1. Si in Fd-3m, As substituting for Si at the interstitial-type Frank partial, Burgers vector 1/3⟨111⟩, line along ⟨110⟩, fault plane (111), core structure: 5/7 ring, with every atom fourfold, one defect per 15.4 Å of line: r2SCAN distance between As and its closest neighboring atom at the core, charge +1 2.31 Å, Löwdin charge on As at the dislocation core in charge state +1 0.08 e, distance from the dislocation core center to the most stable site, q = +1 3.4 Å, excess Voronoi volume, in the undecorated dislocation core, of the lowest-energy site for defect charge +1 -11.2 %